## ferroselite (iron diselenide), uniaxially strained by -1% along [001]
PET-OMat-S (machine-learned potential) results
energy difference ΔE with respect to the unstrained lattice: 1.090 meV/atom
σ (uniaxial, tension positive): -2.121 GPa

## L12 MgAg3 in Pm-3m, -2.4% biaxial strain in the (001) plane
PET-OMat-S (machine-learned potential) results
energy difference ΔE with respect to the unstrained lattice: 4.948 meV/atom
mean in-plane normal stress in the tension-positive convention: -1.793 GPa

## NaN$_3$ (sodium azide) in R$\bar{3}$m, +0.8% biaxial strain parallel to (0001)
r²SCAN+rVV10 results
energy difference ΔE with respect to the unstrained lattice: 0.226 meV/atom
mean in-plane normal stress in the tension-positive convention: 0.398 GPa

## CaAlSiH in P3m1, -1% biaxial strain in the (0001) plane
PBEsol+D3 results
energy difference ΔE with respect to the unstrained lattice: 1.986 meV/atom
mean in-plane normal stress in the tension-positive convention: -1.880 GPa